Simulation summary

rev-vdW-DF2 predicts that the reaction Ru(cyclo[C(CH(CH3)2)CHCHC(CH2)CHCH])(chd)* → Ru(chd)* + cyclo[C(CH(CH3)2)CHCHC(CH2)CHCH]* on Ru(0001) (chd: 1,3-cyclohexadiene) has a d(Ru–C) at the transition state for the bond being cleaved of 2.62 Å, an imaginary frequency of the transition state (magnitude, rigid slab) of 47 cm-1, a net adsorbate charge at the transition state from Bader analysis of -0.42 e and a zero-point vibrational energy correction to the forward reaction barrier of 0.06 eV.